Q: What does CHGNet 0.3.0 (machine-learned potential) give for NaCl-type CdSe?
A: The energy relative to the wurtzite structure is 91.93 meV/atom.

Q: What does DFT (LDA) give for cubic CdS in F-43m?
A: The energy relative to the wurtzite structure is 0.95 meV/atom.

Task: estimate the PET-OMAD-S (machine-learned potential) result for ZnO in F-43m.
Answer: energy relative to the wurtzite structure 5.52 meV/atom